{"compound": "Ca₂TiSnPN₃", "space_group": "Pm, no. 6", "method": "MACE-MPA-0 (machine-learned potential)", "frequency of the lowest Γ-point optical mode (negative values denote imaginary frequencies) [cm-1]": 109.0}